{"formula": "OH-terminated amorphous SiO2 (4.1 OH nm⁻²)", "case": "O atom (in a molecule with no bond to the surface; bonded to C; accepting an H bond from O) of intact adsorbed CF3COOH, surface coverage 0.69 nm⁻²", "xc": "PBEsol ΔSCF on r²SCAN+rVV10 geometries", "remark": "its lab check passed, but had no case like this; one small patch, and a learned potential made the glass; the surface is metastable, as it has a lower form", "core-level O 1s binding energy (from the vacuum level of the adsorbate-free surface, calibrated to one measured line) [eV]": 538.73, "core-level O 1s binding-energy shift (relative to the substrate's own line) [eV]": 0.57}